HSE06 on r2SCAN geometries gives an O atom (bonded to 1 In, 1 Ga and 1 Zn; 3.28 Å from the defect) at an O vacancy holding one H (charge -1; as H on metal; the missing O was bonded to 1 In and 2 Zn; nearest metals Zn at 1.9 Å, In at 2.4 Å, Zn at 2.8 Å, Ga at 3.2 Å and Ga at 3.4 Å) in low-density a-InGaZnO4 (ρ = 5.24 g/cm³) (remark: such values missed their lab check; a learned potential made the glass; metals trap two of the electrons, and in HSE06 such forms are almost never as stable as charge +1) an electric quadrupole coupling constant C_Q of the O-17 nucleus of 3.81 MHz.
transition-state theory on r2SCAN-D4//PBE0-D3(BJ) gives the gas-phase reaction RuCp2 + H2 → RuCpH + CpH (remark: not checked against measurements; the saddle lies below the separated products; oxidative addition wasn't searched) a log10 of the pseudo-first-order rate constant in s⁻¹ at 100 Pa of co-reactant and 200 °C of -27.6, a log10 of the pseudo-first-order rate constant in s⁻¹ at 100 Pa of co-reactant and 300 °C of -20.8 and a log10 of the pseudo-first-order rate constant in s⁻¹ at 100 Pa of co-reactant and 400 °C of -16.1.